First-principles data

- Fe$_{6}$MoTa$_{2}$ (P6$_{3}$/mmc, hexagonal): DFT-r2SCAN formation energy 0.0 eV per atom
- MnHgCu$_{3}$SbO$_{6}$ (C2, monoclinic): r²SCANh net magnetic moment 0.0 μB per atom
- Be$_{7}$Si$_{2}$O$_{11}$ (Pna2$_{1}$, orthorhombic): DFT-HSE06 calculated band gap 8.3 eV
- W$_{2}$BaO$_{7}$ (P$\bar{1}$, triclinic), spin-restricted: DFT-r2SCAN density 6.83 g/cm³, cohesive energy 6.39 eV/atom